First-principles data

Ti4O5(001) on top of Sr4P2O(001) by r2SCAN+rVV10 → shortest distance across the interface 2.34 Å, interface dipole potential -0.160 eV
Ta2C(0001) on top of KCuO2(110) by r2SCAN+rVV10 (remark: this method failed a lab check: work of separation) → work of separation (WoS) 5.72 J/m2